Calculated properties

r²SCAN predicts that CdMgSe$_6$Si$_2$ (space group C222, No. 21) has a magnetic moment of 0.00 μB per atom.
GGA-PBE predicts that CsSc4Ru2Te (space group P4/nmm) has a magnetic moment of 0.12 μB per atom.
HSE06+D3 gives Au$_2$KLiO$_4$ (space group Pmmm, No. 47) a magnetic moment of 0.00 μB per atom.
r²SCAN gives K$_3$O$_6$SbTh (space group R$\bar{3}$c, No. 167) a magnetic moment of 0.00 μB per atom.
r²SCAN gives F$_4$Na$_2$Zn (space group Pbca, No. 61) a magnetic moment of 0.00 μB per atom.
r²SCAN gives AcCuSi (space group I4$_1$md, No. 109) a magnetic moment of 0.00 μB per atom.
optB86b-vdW predicts that Cs$_2$F$_6$NaTl (space group Fm$\bar{3}$m, No. 225) has a magnetic moment of 0.00 μB per atom.
r²SCAN gives AgCuO$_2$ (space group C2/m, No. 12) a magnetic moment of 0.00 μB per atom.